Computed values

Q: What does PBE give for the (100) surface of W2Mo (Cmmm) (9.0 Å film)?
A: The surface energy is 3.12 J m⁻².

Task: estimate the LDA result for a (11-20)-oriented InBNSb surface (R3m) (t_film = 9.0 Å).
Answer: DOS near EF (about ±0.2 eV) 0.286 states/eV per atom

Q: What does PBE give for a (001)-oriented PtPdSe2S2 surface (P2_1/c) (t_film = 11.2 Å)?
A: The electron affinity χ is 4.79 eV.

Task: estimate the r2SCAN result for a nanosheet of Al4Te2SeS.
Answer: lattice parameter a 3.882 angstrom, ⟨dNN⟩ 2.505 angstrom, height difference Δz between the highest and lowest atoms 5.012 angstrom, average bond length from Se to its 3 closest atoms 2.509 angstrom and average bond length from S to its 3 closest atoms 2.391 angstrom

Task: estimate the SevenNet-0 (machine-learned potential) result for carbon incorporated on the nitrogen sublattice (site 1 of 6) in InGa5N6 (P3m1) (substitution level 1/18).
Answer: substitution energy 2.67 eV

Q: What does PBEsol+D3(BJ) give for the (111) surface of antifluorite Li2Se (Fm-3m) (13.7 Å film)?
A: The surface energy is 0.69 J m⁻².

Q: What does PBE+D3 give for Cs2SnGeBr6 (P4/mmm) (remark: doubtful: the gap is so narrow that the bands may be inverted)?
A: The electron band mass is 0.11 mₑ.

Task: estimate the PBE result for bcc elemental tantalum.
Answer: lattice parameter a 3.318 angstrom, mass density 16.45 g/cm^3, ⟨dNN⟩ 2.873 angstrom and average bond length from Ta to its 8 closest atoms 2.873 angstrom
In the lab, it shows a = 3.298 Å (cI2) and a density of 16600 kg/m³ (at STP).

Q: What does PBEsol give for a (010)-oriented SnGeTe2 surface (Cm) (t_film = 6.4 Å)?
A: The electron affinity χ is 4.24 eV.

Q: What does rev-vdW-DF2 give for a sheet of TiSeTe (P3m1) (5 layers)?
A: The cleavage energy Ecl is 0.39 J m⁻².

Task: estimate the MACE-MPA-0 (machine-learned potential) result for SrRu2As2 (I4/mmm).
Answer: enthalpy of formation -0.68 eV per atom

Task: estimate the PBE result for a (001)-oriented FePtSi2 surface (P2_1) (t_film = 4.7 Å) (remark: doubtful).
Answer: ionization energy 4.98 eV

Q: What does HSE06@PBE give for a sheet of Hf2ZrSe6 (P-31m) (3 layers)?
A: The ionization energy is 5.87 eV.

Task: estimate the PBEsol result for PtNi3 (P4/mmm).
Answer: DOS near EF (about ±0.2 eV) 1.624 states/eV per atom, spin polarisation near the Fermi level -67.48 % and maximum local spin moment 0.748 μ_B

Task: estimate the MACE-MPA-0 (machine-learned potential) result for dicadmium stannate (Pbam).
Answer: B0 136 GPa

Q: What does r2SCAN give for silicon incorporated on the carbon sublattice in Nb5C2N3 (P-6m2) (substitution level 1/8)?
A: The DOS near EF (about ±0.4 eV) is 0.436 states/eV per atom.

Q: What does optB86b-vdW give for I substituting for Te (site 3 of 4) in WTe2 (Pmn21) (1 in 16) (remark: doubtful: it includes the strain energy of another functional's geometry)?
A: The substitution energy is 0.18 eV.

Q: What does PBE give for the (110) surface of zinc-blende ZnSe (F-43m) (8.0 Å film) (remark: doubtful: it includes the strain energy of another functional's geometry)?
A: The surface energy is 0.38 J m⁻².
Experiment gives the (110) surface of ZnSe (F-43m) a surface energy of 0.6 J/m² ((110) face, fracture energy, fracture experiments).

Task: estimate the r2SCAN result for a nanosheet of cobaltous bromide.
Answer: maximum local spin moment 2.591 μ_B

Q: What does PBEsol give for C substituting for As (site 1 of 2) in Nb3AsP2 (Cm) (25% C)?
A: The DOS near EF (about ±0.4 eV) is 0.314 states/eV per atom.

Q: What does PBEsol give for a neutral Mo-on-P antisite in NiMoP2 (P63/mmc) (32-atom cell)?
A: The average outward displacement of the defect's nearest neighbors is 0.163 angstrom and the max. displacement of host atoms is 0.261 angstrom.

Q: What does LDA give for a (100)-oriented t-zirconium(IV) oxide surface (t_film = 8.9 Å)?
A: The ionization energy is 5.42 eV.

Q: What does HSE06@PBE give for a (10-10)-oriented BaSr2O3 surface (P-3m1) (t_film = 9.6 Å)?
A: The electron affinity χ is 1.98 eV.

Q: What does PBEsol give for a (110)-oriented Ti2TaWN2 surface (P4mm) (t_film = 8.6 Å)?
A: The surface energy is 1.60 J m⁻².

Q: What does PBEsol give for a (001) surface slab of yttrium(III) nitride (≈15-Å-thick layer) (remark: doubtful: the gap is so narrow that the bands may be crossed or inverted)?
A: The calculated energy band gap is 0.08 eV.

Q: What does PET-OMAD-S (machine-learned potential) give for GaIn4Sb5 (Imm2)?
A: The GH is 20.40 GPa, the VRH Young's modulus is 52.54 GPa, the highest Γ-point phonon frequency of the simulation cell is 197.7 1/cm, the isotropic Poisson ratio (VRH) is 0.288, the HV (empirical estimate) is 3.080 GPa and the longitudinal wave speed cL in a polycrystal is 3.475 km s⁻¹.

Task: estimate the PBEsol result for collapsed tetragonal calcium iron arsenide.
Answer: enthalpy of formation -0.60 eV per atom

Q: What does r2SCAN give for the (11-20) surface of PdNiSi (P3m1) (4.0 Å film)?
A: The vacuum work function is 4.60 eV.

Q: What does PBEsol give for a (010)-oriented antimony orthophosphate surface (P2_1/m) (t_film = 7.3 Å)?
A: The surface energy is 0.16 J m⁻².

Task: estimate the PBE result for the (11-20) surface of LaAlH6 (R-3m) (6.4 Å film).
Answer: ionization energy 5.37 eV

Q: What does PBE give for B20 PtAl (P2_13)?
A: The DOS near EF (about ±0.2 eV) is 0.167 states/eV per atom.

Task: estimate the AM05 result for V substituting for Sn in SrSnO3 (R-3) (1 in 6).
Answer: net spin magnetic moment per cell 1 μ_B and maximum local spin moment 0.907 μ_B